Simulation summary

| Formula | System | Functional | Remark | Reaction energy (from the separated reactants to the adsorbed products) [eV] |
|---|---|---|---|---|
| bare Ru(0001) | reaction Ru(tmm)(CO)3 → Ru(tmm)(CO)2* + CO* (Ru(tmm)(CO)3 = tricarbonyl(trimethylenemethane)ruthenium) at a full inhibitor layer of trichloro(propyl)silane (bound by Si(nPr)Cl3 → SiC3H7Cl* + 2 Cl*; 1.3 per nm²), 1.57 nm² cell | r2SCAN+rVV10 | not checked against measurements; the inhibitors move aside, over an unknown barrier | -3.47 |